Relaxed structures from a DFT study of Cu on Zn's site at the S core of the 30° Shockley partial in ZnS (F-43m)

They can include metastable forms and reference structures, such as a clean host or a free molecule. Learned potentials proposed many of the starting structures, and made any amorphous part.

The defect in the dipole's cell (CuS288Zn287, net moment 1 μB), relaxed in r2SCAN:
576
Lattice="20.4859 -18.6917 0.9476 19.2474 18.6917 -1.1336 0 0 15.2456" pbc="T T T"
Zn 12.662 9.673 -0.463
Zn 25.899 9.762 -0.526
S 12.694 12.036 -0.462
S 25.893 12.07 -0.487
S 21.552 5.833 -0.364
Zn 17.101 6.578 -0.365
Zn 23.73 6.637 -0.424
S 17.099 8.92 -0.4
S 23.712 8.956 -0.442
Zn 19.298 9.708 -0.395
S 19.317 12.043 -0.377
Zn 14.911 12.794 -0.39
Zn 21.52 12.846 -0.404
Zn 21.61 3.508 -0.278
S 21.559 15.175 -0.34
Zn 17.185 15.934 -0.303
S 24.025 -0.401 -0.073
Zn 13.015 0.363 -0.054
Zn 19.612 0.388 -0.086
Zn 26.153 0.441 -0.104
S 22.008 -3.501 0.096
Zn 17.563 -2.728 0.102
Zn 24.199 -2.74 0.116
S 15.393 -3.521 0.185
S 28.751 -3.443 0.219
S 10.982 -0.552 0.204
Zn 15.444 -5.838 0.257
Zn 28.738 -5.833 0.306
S 13.27 -6.663 0.381
Zn 11.032 -2.785 0.424
Zn 30.992 -2.782 0.539
Zn 8.851 -5.849 0.556
S 8.834 -3.551 0.636
S 35.446 -3.548 0.625
Zn 4.521 -2.7 0.741
S 4.597 -0.372 0.848
S 31.181 -0.402 0.808
S 37.777 -0.416 0.756
Zn 9.037 0.429 0.848
Zn 35.611 0.378 0.802
Zn 2.435 0.417 0.911
S 35.748 2.707 0.983
Zn 4.852 3.513 1.044
Zn 31.471 3.599 1.113
S 9.31 2.729 1.152
S 31.447 5.892 1.184
Zn 7.125 6.606 1.219
Zn 29.256 0.626 1.316
S 29.255 2.87 1.348
Zn 11.536 3.363 1.437
S 11.556 5.76 1.401
Zn 27.02 6.688 1.356
S 13.776 8.903 1.45
S 27.011 8.989 1.369
Zn 24.812 12.874 1.429
S 18.239 5.822 1.547
S 24.852 5.857 1.479
Zn 13.752 6.541 1.488
Zn 20.427 6.608 1.539
S 20.413 8.939 1.51
Zn 15.981 9.678 1.502
Zn 22.605 9.74 1.469
S 16.01 12.027 1.516
S 22.613 12.064 1.494
Zn 18.219 12.815 1.532
S 16.116 2.706 1.6
S 22.735 2.719 1.637
Zn 18.297 3.487 1.631
Zn 24.884 3.544 1.557
S 18.267 15.154 1.596
Zn 20.482 15.962 1.575
S 20.735 -0.399 1.834
S 27.325 -0.384 1.83
Zn 16.323 0.377 1.83
Zn 22.896 0.396 1.816
S 14.177 -0.415 1.882
S 23.085 -15.943 2.019
S 18.689 -3.507 2.014
S 25.357 -3.485 2.04
Zn 20.871 -2.731 1.99
Zn 18.712 -15.177 2.057
S 18.765 -12.845 2.129
S 25.374 -12.826 2.11
Zn 20.976 -12.056 2.097
S 20.988 -9.718 2.122
Zn 23.196 -8.946 2.123
S 23.186 -6.599 2.093
Zn 18.747 -5.836 2.096
Zn 25.391 -5.843 2.127
Zn 27.566 -2.755 2.088
Zn 14.266 -2.731 2.088
Zn 14.414 -12.047 2.215
S 27.617 -9.715 2.191
Zn 16.589 -8.941 2.172
S 16.559 -6.621 2.16
S 29.85 -6.606 2.229
S 14.395 -9.739 2.259
Zn 29.835 -8.985 2.274
Zn 12.163 -5.887 2.296
S 12.132 -3.599 2.301
Zn 9.97 -8.938 2.395
S 9.953 -6.637 2.446
Zn 32.075 -5.889 2.385
S 32.114 -3.522 2.447
Zn 34.357 -2.777 2.533
S 5.589 -3.5 2.634
Zn 7.801 -2.685 2.559
S 7.854 -0.37 2.703
S 34.486 -0.428 2.696
Zn 32.357 0.423 2.736
Zn 38.888 0.392 2.67
S 1.326 -0.392 2.809
Zn 5.71 0.426 2.757
Zn 34.7 3.518 2.899
S 32.483 2.732 3.002
S 5.931 2.757 2.978
Zn 8.203 3.465 3.038
S 8.212 5.831 3.149
Zn 30.35 6.675 3.105
S 28.142 5.924 3.25
S 10.454 8.921 3.248
Zn 28.117 3.638 3.266
Zn 10.44 6.544 3.284
Zn 12.665 9.673 3.346
Zn 25.9 9.764 3.285
S 12.693 12.035 3.349
S 25.894 12.072 3.325
S 12.763 2.672 3.39
S 14.907 5.804 3.407
S 21.552 5.834 3.447
Zn 17.103 6.579 3.446
Zn 23.73 6.638 3.388
S 17.1 8.921 3.411
S 23.712 8.957 3.369
Zn 19.299 9.709 3.416
S 19.317 12.044 3.435
Zn 14.911 12.794 3.421
Zn 21.52 12.846 3.407
S 26.007 2.746 3.467
Zn 14.951 3.457 3.484
Zn 21.61 3.508 3.533
S 21.559 15.176 3.471
Zn 17.185 15.934 3.508
S 19.439 2.715 3.551
S 17.451 -0.401 3.749
S 24.025 -0.4 3.738
Zn 19.612 0.388 3.726
Zn 26.153 0.441 3.707
Zn 13.023 0.359 3.761
Zn 22.003 -15.168 3.925
S 22.007 -3.501 3.907
Zn 17.563 -2.728 3.913
Zn 24.199 -2.74 3.928
S 19.782 -15.966 3.956
S 22.062 -12.829 4.001
Zn 17.686 -12.056 4.041
Zn 24.284 -12.059 4.008
S 24.301 -9.707 4.034
Zn 19.885 -8.944 4.028
S 19.864 -6.611 4.004
S 26.523 -6.584 4.046
Zn 22.06 -5.84 3.992
S 15.393 -3.52 3.996
S 28.751 -3.443 4.031
S 10.986 -0.556 3.994
S 15.481 -12.854 4.11
S 17.684 -9.729 4.072
Zn 26.516 -8.948 4.085
Zn 15.444 -5.837 4.068
Zn 28.738 -5.833 4.117
Zn 13.291 -8.964 4.174
S 13.27 -6.662 4.192
Zn 11.037 -2.788 4.234
S 11.08 -9.716 4.287
Zn 8.851 -5.846 4.367
S 8.835 -3.547 4.446
S 35.446 -3.548 4.437
Zn 30.992 -2.782 4.35
Zn 4.521 -2.702 4.552
S 31.181 -0.403 4.619
S 37.777 -0.416 4.568
Zn 35.611 0.378 4.613
S 4.597 -0.371 4.66
Zn 2.432 0.413 4.721
Zn 9.039 0.379 4.671
S 35.748 2.707 4.795
Zn 4.838 3.521 4.882
Zn 31.47 3.599 4.925
S 9.305 2.706 4.99
S 31.447 5.893 4.995
Zn 7.117 6.603 5.045
Zn 29.256 0.625 5.128
S 29.254 2.87 5.159
Zn 11.561 3.376 5.246
S 11.555 5.762 5.215
Zn 27.02 6.688 5.167
S 27.011 8.99 5.18
Zn 24.811 12.873 5.242
S 24.852 5.858 5.291
Zn 13.759 6.542 5.3
S 13.775 8.903 5.261
S 20.412 8.939 5.321
Zn 15.981 9.678 5.314
Zn 22.605 9.739 5.28
S 16.01 12.026 5.327
S 22.612 12.064 5.306
Zn 18.219 12.814 5.344
S 16.118 2.705 5.415
S 22.735 2.719 5.448
Zn 18.3 3.487 5.444
Zn 24.884 3.544 5.368
S 18.239 5.822 5.359
Zn 20.428 6.608 5.351
S 18.267 15.153 5.407
Zn 20.481 15.962 5.387
S 20.735 -0.399 5.646
S 27.325 -0.384 5.641
Zn 16.325 0.376 5.642
Zn 22.896 0.396 5.628
S 14.179 -0.416 5.696
S 23.086 -15.943 5.829
S 18.689 -3.507 5.825
Zn 20.871 -2.731 5.801
Zn 18.712 -15.176 5.868
S 18.764 -12.845 5.94
S 25.372 -12.824 5.921
Zn 20.974 -12.055 5.909
S 20.987 -9.717 5.934
Zn 23.194 -8.945 5.936
S 23.186 -6.599 5.904
Zn 18.747 -5.836 5.908
Zn 25.39 -5.842 5.941
S 25.357 -3.485 5.853
Zn 27.566 -2.755 5.9
Zn 14.267 -2.732 5.9
Zn 14.414 -12.046 6.026
S 27.618 -9.725 5.999
Zn 16.588 -8.941 5.983
S 16.558 -6.62 5.971
S 29.85 -6.609 6.041
S 14.394 -9.739 6.07
Zn 29.836 -8.986 6.087
Zn 12.163 -5.888 6.107
S 12.133 -3.599 6.113
Zn 9.97 -8.938 6.206
Zn 32.075 -5.89 6.197
S 9.953 -6.636 6.256
S 32.114 -3.524 6.259
Zn 34.356 -2.778 6.345
S 5.586 -3.502 6.446
Zn 7.8 -2.694 6.375
S 7.851 -0.377 6.523
S 34.486 -0.428 6.508
Zn 32.357 0.423 6.547
Zn 38.888 0.391 6.481
S 1.327 -0.392 6.621
Zn 5.707 0.418 6.575
Zn 34.7 3.518 6.71
S 32.483 2.732 6.814
S 5.925 2.753 6.798
Zn 8.186 3.469 6.887
Zn 30.349 6.675 6.916
S 8.212 5.83 6.964
Zn 28.117 3.638 7.077
S 28.142 5.924 7.061
Zn 10.443 6.546 7.105
S 10.453 8.92 7.061
Zn 25.899 9.763 7.096
S 25.894 12.071 7.136
S 12.756 2.672 7.201
S 14.905 5.802 7.22
Zn 23.73 6.638 7.199
S 17.099 8.92 7.223
S 23.712 8.956 7.181
Zn 12.666 9.673 7.16
Zn 19.298 9.708 7.228
S 12.692 12.035 7.16
S 19.316 12.043 7.246
Zn 14.911 12.794 7.233
Zn 21.519 12.845 7.219
S 26.007 2.746 7.279
Zn 14.949 3.456 7.296
Zn 21.61 3.508 7.345
S 21.552 5.834 7.259
Zn 17.103 6.578 7.258
S 21.558 15.175 7.283
Zn 17.185 15.933 7.32
S 19.439 2.715 7.364
S 24.025 -0.4 7.55
Zn 19.613 0.388 7.538
Zn 26.153 0.441 7.519
S 17.451 -0.402 7.562
Zn 13.02 0.355 7.575
Zn 22.002 -15.167 7.739
S 22.007 -3.5 7.719
Zn 17.563 -2.728 7.725
Zn 24.199 -2.74 7.74
S 19.783 -15.966 7.767
S 22.062 -12.829 7.812
Zn 24.282 -12.056 7.827
S 24.302 -9.707 7.845
Zn 19.884 -8.943 7.84
S 19.863 -6.61 7.815
Zn 22.059 -5.84 7.804
S 15.393 -3.52 7.808
S 28.751 -3.445 7.842
S 10.982 -0.557 7.796
S 15.48 -12.854 7.921
Zn 17.685 -12.055 7.853
S 17.684 -9.729 7.884
Zn 26.518 -8.953 7.898
S 26.524 -6.589 7.857
Zn 15.444 -5.838 7.88
Zn 28.737 -5.835 7.93
Zn 13.291 -8.965 7.986
S 13.27 -6.662 8.003
Zn 11.036 -2.788 8.046
S 11.08 -9.716 8.098
Zn 8.851 -5.849 8.179
S 35.445 -3.549 8.248
Zn 30.992 -2.783 8.162
S 8.835 -3.55 8.26
Zn 4.52 -2.704 8.367
S 31.181 -0.403 8.43
S 37.777 -0.416 8.378
Zn 35.611 0.378 8.424
S 4.597 -0.372 8.476
Zn 2.432 0.413 8.536
Zn 9.044 0.375 8.498
S 35.747 2.707 8.605
Zn 4.836 3.52 8.712
Zn 31.47 3.599 8.736
S 9.302 2.703 8.807
S 31.447 5.892 8.806
Zn 29.256 0.625 8.939
Zn 7.119 6.598 8.874
S 29.254 2.87 8.97
S 11.554 5.761 9.03
Zn 27.019 6.687 8.978
S 27.011 8.989 8.991
Zn 11.559 3.374 9.065
S 24.852 5.857 9.102
Zn 13.757 6.541 9.115
S 13.774 8.902 9.073
S 20.411 8.938 9.133
Zn 15.98 9.677 9.126
Zn 22.604 9.738 9.092
S 16.009 12.026 9.139
S 22.611 12.062 9.117
Zn 24.811 12.871 9.054
S 16.115 2.705 9.226
Zn 24.884 3.544 9.179
S 18.238 5.821 9.171
Zn 20.427 6.607 9.163
Zn 18.218 12.814 9.156
S 18.266 15.153 9.219
Zn 20.481 15.961 9.199
S 22.735 2.719 9.26
Zn 18.297 3.486 9.255
Zn 22.896 0.396 9.439
S 14.177 -0.416 9.508
S 20.735 -0.399 9.457
S 27.325 -0.385 9.453
Zn 16.323 0.376 9.454
S 23.084 -15.944 9.641
S 18.689 -3.507 9.637
Zn 20.871 -2.731 9.613
Zn 18.71 -15.176 9.679
S 25.373 -12.825 9.734
Zn 20.974 -12.054 9.722
S 20.987 -9.717 9.744
Zn 23.195 -8.945 9.748
S 23.186 -6.599 9.715
Zn 18.746 -5.836 9.72
S 25.357 -3.486 9.663
Zn 27.566 -2.755 9.711
Zn 14.266 -2.732 9.712
S 18.764 -12.845 9.751
Zn 14.414 -12.046 9.838
S 27.619 -9.728 9.811
Zn 16.588 -8.941 9.795
S 16.558 -6.62 9.783
Zn 25.39 -5.843 9.752
S 14.394 -9.739 9.882
Zn 29.836 -8.987 9.904
S 29.85 -6.61 9.852
Zn 12.163 -5.889 9.918
S 12.132 -3.601 9.924
Zn 9.969 -8.939 10.017
Zn 32.075 -5.891 10.01
S 9.953 -6.638 10.068
S 32.114 -3.524 10.07
Zn 34.356 -2.778 10.157
Zn 7.799 -2.696 10.188
S 5.586 -3.504 10.258
S 7.851 -0.383 10.338
S 34.486 -0.428 10.319
Zn 38.887 0.391 10.293
S 1.325 -0.393 10.432
Zn 5.709 0.423 10.393
Zn 32.357 0.423 10.359
Zn 34.7 3.518 10.521
S 32.483 2.732 10.625
S 5.926 2.753 10.614
Zn 8.201 3.452 10.74
Zn 30.349 6.675 10.727
S 8.211 5.822 10.784
Zn 28.118 3.638 10.889
S 28.142 5.923 10.873
Zn 10.437 6.541 10.926
S 10.453 8.919 10.874
Zn 25.899 9.761 10.908
S 25.893 12.069 10.948
S 12.753 2.672 11.014
S 14.903 5.802 11.033
Zn 23.729 6.637 11.011
S 17.098 8.919 11.034
S 23.711 8.955 10.992
Zn 12.664 9.672 10.973
Zn 19.298 9.707 11.04
S 12.692 12.034 10.972
Zn 14.911 12.793 11.045
Zn 21.519 12.845 11.03
S 26.007 2.745 11.09
Zn 14.943 3.455 11.108
S 21.552 5.833 11.07
Zn 17.1 6.577 11.07
S 19.316 12.043 11.058
S 21.557 15.174 11.095
Zn 17.185 15.933 11.131
S 19.439 2.714 11.174
Zn 21.609 3.507 11.156
Zn 19.612 0.388 11.349
Zn 26.153 0.44 11.33
S 17.45 -0.402 11.373
S 24.025 -0.401 11.361
Zn 13.015 0.356 11.384
S 22.007 -3.501 11.53
Zn 17.562 -2.728 11.537
S 19.779 -15.966 11.577
Zn 21.998 -15.167 11.552
S 22.063 -12.828 11.622
Zn 24.285 -12.058 11.645
S 19.864 -6.611 11.627
Zn 22.06 -5.84 11.615
S 15.392 -3.52 11.62
Zn 24.199 -2.74 11.55
S 10.984 -0.565 11.626
S 15.481 -12.854 11.733
Zn 17.686 -12.056 11.665
S 17.684 -9.729 11.695
S 24.302 -9.707 11.655
Zn 26.519 -8.954 11.712
Zn 19.885 -8.944 11.652
S 26.524 -6.588 11.667
Zn 15.444 -5.837 11.692
Zn 28.737 -5.834 11.742
S 28.751 -3.444 11.653
Zn 13.291 -8.964 11.798
S 13.269 -6.662 11.816
S 11.08 -9.716 11.909
Zn 11.034 -2.795 11.859
Zn 8.85 -5.851 11.991
Zn 30.992 -2.783 11.973
S 8.834 -3.554 12.073
S 35.445 -3.549 12.06
Zn 4.52 -2.702 12.178
S 31.181 -0.403 12.242
S 37.777 -0.417 12.19
Zn 35.611 0.378 12.236
S 4.596 -0.375 12.288
Zn 2.434 0.415 12.346
Zn 9.049 0.397 12.309
S 35.747 2.707 12.417
Zn 4.837 3.511 12.542
Zn 31.471 3.599 12.548
S 9.283 2.689 12.65
S 31.447 5.892 12.618
Zn 7.131 6.588 12.71
Zn 29.256 0.625 12.751
S 29.255 2.87 12.782
S 11.548 5.755 12.844
Zn 27.019 6.687 12.79
S 27.011 8.988 12.803
Zn 11.512 3.359 12.87
S 24.852 5.857 12.913
Zn 13.746 6.536 12.927
S 13.774 8.9 12.885
S 20.411 8.938 12.944
Zn 15.978 9.676 12.937
Zn 22.604 9.738 12.903
S 22.611 12.062 12.929
Zn 24.81 12.871 12.864
S 16.115 2.705 13.036
Zn 24.884 3.543 12.991
S 18.238 5.821 12.982
Zn 20.427 6.607 12.974
S 16.009 12.025 12.95
Zn 18.218 12.814 12.967
S 18.267 15.153 13.03
Zn 20.481 15.962 13.01
S 22.735 2.719 13.071
Zn 18.297 3.486 13.066
S 14.177 -0.416 13.318
S 20.735 -0.399 13.268
S 27.325 -0.385 13.264
Zn 16.322 0.376 13.265
Zn 22.896 0.395 13.25
S 23.076 -15.945 13.449
S 18.689 -3.508 13.448
Zn 20.871 -2.731 13.424
Zn 18.712 -15.177 13.491
S 25.376 -12.827 13.544
Zn 20.976 -12.056 13.534
S 23.186 -6.599 13.526
Zn 18.747 -5.836 13.531
S 25.357 -3.486 13.474
Zn 27.566 -2.755 13.522
Zn 14.265 -2.731 13.524
S 18.765 -12.846 13.563
Zn 14.414 -12.047 13.649
S 20.988 -9.718 13.556
S 27.619 -9.726 13.621
Zn 16.588 -8.941 13.607
Zn 23.196 -8.946 13.56
S 16.558 -6.621 13.594
Zn 25.391 -5.843 13.562
S 14.394 -9.739 13.693
Zn 29.834 -8.988 13.717
S 29.85 -6.609 13.663
Zn 12.162 -5.888 13.732
S 12.132 -3.6 13.739
Zn 9.969 -8.94 13.829
Zn 32.075 -5.89 13.821
S 9.953 -6.639 13.88
S 32.114 -3.523 13.881
Zn 34.356 -2.778 13.968
Zn 7.797 -2.688 13.999
S 5.586 -3.505 14.069
S 7.846 -0.381 14.146
S 34.486 -0.428 14.131
Zn 38.888 0.391 14.104
S 1.326 -0.393 14.244
Zn 32.357 0.423 14.17
Zn 5.71 0.458 14.198
Zn 34.701 3.518 14.333
S 32.483 2.732 14.436
S 5.95 2.761 14.409
Cu 8.176 3.49 14.513
Zn 30.35 6.675 14.539
S 8.207 5.81 14.602
Zn 28.118 3.638 14.7
S 28.142 5.923 14.684
Zn 10.405 6.534 14.73
S 10.455 8.922 14.684
S 12.753 2.674 14.82
S 14.905 5.802 14.842
S 26.007 2.746 14.902
Zn 14.94 3.455 14.916
S 19.439 2.715 14.985
S 17.451 -0.402 15.184
S 19.78 -15.966 15.39
Zn 22.003 -15.17 15.363
S 22.063 -12.83 15.434
Zn 24.288 -12.06 15.449
S 19.864 -6.611 15.438
Zn 22.061 -5.84 15.426
S 15.481 -12.855 15.544
Zn 17.686 -12.056 15.476
S 17.685 -9.729 15.507
S 24.303 -9.707 15.467
Zn 26.521 -8.952 15.518
Zn 19.886 -8.945 15.463
S 26.524 -6.586 15.478
Zn 13.291 -8.965 15.609
S 11.08 -9.716 15.721
